Calculated properties

## the Σ9 (114)[1-10] symmetric tilt grain boundary in rock-salt TaC
r2SCAN results
remark: not checked against measurements
grain boundary energy per unit area: 2.154 J/m2
interfacial excess volume per unit area: 0.37 angstrom

## Σ13 [001](320) symmetric tilt boundary in CsCl-type RuAl
PBEsol results
remark: not checked against measurements; may depend on the cell's size
grain boundary energy per unit area: 1.536 J/m2

## the Σ31 (651)[-111] symmetric tilt grain boundary in bcc Nb
r2SCAN results
remark: this method missed its lab check; may depend on the cell's size
grain boundary energy per unit area: 0.813 J/m2
interfacial excess volume per unit area: 0.08 angstrom

## (30$\bar{3}$4)[1$\bar{2}$10] STGB in hcp Zr
RPBE results
remark: the same calculation in r2SCAN missed its lab check; may depend on the cell's size
grain boundary energy per unit area: 0.521 J/m2

## (40$\bar{4}$5)[1$\bar{2}$10] STGB in hcp Ru
PBEsol results
remark: the same calculation in r2SCAN missed its lab check
grain boundary energy per unit area: 1.884 J/m2

## Σ13 [$\bar{1}$11](431) symmetric tilt boundary in CsCl-type RhAl
PBEsol results
remark: not checked against measurements
grain boundary energy per unit area: 1.482 J/m2

## Σ3 (110) twist grain boundary in bcc Fe
r2SCAN results
remark: this method missed its lab check; r2SCAN probably overstates its magnetism
grain boundary energy per unit area: 0.307 J/m2
grain boundary excess volume per unit area: 0.07 angstrom

## Σ59 (553)[1-10] symmetric tilt grain boundary in fluorite NiSi2
r2SCAN results
remark: not checked against measurements
grain boundary energy per unit area: 0.879 J/m2
interfacial excess volume per unit area: 0.44 angstrom